First-principles data

At the MACE-MPA-0 (machine-learned potential) level, Tl2Pd3Se4 (Fmmm) (remark: doubtful: it relaxed to a cell whose proportions differ from the given one's by over 8%) shows a heat of formation of -0.4 eV/atom. At the DFT-PBEsol level, Fe2Ni (Immm) (+1% biaxial strain in the (010) plane) shows an a of 2.530 angstrom, a cell length b of 3.334 angstrom, a unit cell dimension c of 7.884 angstrom, a density ρ of 8.510 g cm⁻³, a mean nearest-neighbour distance of 2.465 angstrom and a shortest Ni nearest-neighbour distance of 2.465 angstrom. At the DFT-r2SCAN level, Ni3B2 (Immm) (+1% [001] uniaxial strain) shows a mean atomic volume of 8 Å³/atom. According to DFT-PBEsol, RbYIn2Cl6 (R3) has a direction-averaged hole mass mh (harmonic mean) of 1.758 mₑ. At the DFT-r2SCAN level, Hf4NiGaN2 (P-6m2) shows a density ρ of 12.26 g cm⁻³, a mean nearest-neighbour distance of 2.373 angstrom, an a of 3.189 angstrom, a unit cell dimension c of 13.39 angstrom and a mean distance between the hafnium site and the 3 closest atoms of 2.246 angstrom. According to r²SCAN+rVV10, V2Sn3S6Se4 (P3m1) has a total magnetic moment per atom of 0.1 μB/atom. At the DFT-HSE06 level, Cr2Mo5 (C2/m) shows a heat of formation of 0.4 eV/atom. According to PET-OMat-S (machine-learned potential), VCo5Ga6 (Immm) has a heat of formation of -0.2 eV/atom. At the DFT-PBEsol level, LaTeSe2O (P4/nmm) ((001) biaxial strain, ε = +1.5%) (remark: doubtful) shows an energy relative to the unstrained structure of 5.417 meV per atom. According to r²SCAN+rVV10, Sr2Pd4As3 (I-4m2) (P = 2 GPa) has a mean density of states in a window of roughly ±0.2 eV centred on EF of 0.405 states/eV per atom. At the DFT-HSE06 level, P2-sodium cobalt oxide (P63/mmc) (shear strain of +4.5% between the [1-100] and [0001] directions) (remark: doubtful: two programs disagree under PBEsol) shows a calculated minimum vertical band gap of 4.164 eV. According to DFT (LDA), Zr3Pt3Al2Ga (Amm2) (remark: doubtful: it includes the strain energy of another functional's geometry) has a heat of formation of -1.1 eV/atom.